{"compound": "Ca2In2O5", "space_group": "I4/mmm, no. 139", "method": "DFT (PBEsol)", "formation energy [eV per atom]": -1.75}
{"compound": "Cd2Na", "space_group": "Fd-3m, no. 227", "method": "vdW-DF-cx", "remark": "without LO-TO splitting", "highest zone-center phonon [cm⁻¹]": 204}